Ti8ZnC4 [I4/m] | DFT (r2SCAN) (remark: doubtful: the average over energy may be far from the value at the Fermi level itself, and can even change the other way) | DOS within ~0.4 eV of E_F: 0.630 states/eV per atom
intermetallic Cu9InSn2 [No. 123] | PET-OMat-S (machine-learned potential) | lowest q = 0 optical phonon frequency ν_opt (minus sign if imaginary): 60.15 cm^-1
Sn2ZrPbO6 [P4mm], at 5 GPa | hybrid DFT (HSE06) | ΔV/V_0: -3.157 %
intermetallic CuIn2Bi [No. 160] | DFT-PBEsol | average volume per atom: 24.0 Å³/atom
intermetallic BaAu2 [No. 74], fixed BaHg2 cell | hybrid DFT (HSE06) | calculated bandgap: 0.00 eV
intermetallic ZrTi2Ta6 [No. 12] | HISS | DOS within ~0.2 eV of E_F: 1.000 states/eV per atom
MgHg7O8 [Cm] | DFT (r2SCAN) | directionally averaged hole effective mass (harmonic mean): 1.685 m_e
GeHf2O8Sn [No. 47] | WC (remark: doubtful: it includes the strain energy of another functional's geometry) | total energy with respect to the Immm-ordered phase: 13.31 meV per atom
Rb2CdTiO4 (rubidium cadmium titanium oxide) [No. 82] | DFT-PBEsol | Voigt–Reuss–Hill shear modulus: 13.22 GPa | Hill-averaged Young's modulus: 36.10 GPa | elastic stiffness c11: 98.10 GPa | elastic stiffness c12: 32.55 GPa | elastic stiffness c13: 43.60 GPa
CrV3P4 (chromium vanadium phosphide) [No. 6] | PET-OMat-S (machine-learned potential) | average volume per atom: 13.1 Å³/atom
Ti2CrRu [Fm-3m] | SevenNet-l3i5 (machine-learned potential) | lowest q = 0 optical phonon frequency ν_opt (minus sign if imaginary): 122.0 cm^-1
intermetallic W7Co6 [No. 166], biaxial ε_∥ = -1.2%, (10-10) plane | DFT (r2SCAN) | average volume per atom: 12.8 Å³/atom
Hg2S3Sn4Te3 [No. 6], under 1 GPa pressure | hybrid DFT (HSE06) | average volume per atom: 29.1 Å³/atom
Si4CSn3 [Pmm2], -2% biaxial strain in the (001) plane | GFN1-xTB (tight binding) | average volume per atom: 21.0 Å³/atom
In4Ga3AlAs8 (indium gallium aluminum arsenide) [No. 115], under uniaxial strain of +3% in the [110] direction, other dimensions fixed | DFT-PBEsol | total energy per atom referenced to zero strain: 5.554 meV per atom | uniaxial stress (tension positive): 2.543 GPa
C11b AlCr2, +2% uniaxial deformation along [100] | DFT (r2SCAN) | average volume per atom: 12.5 Å³/atom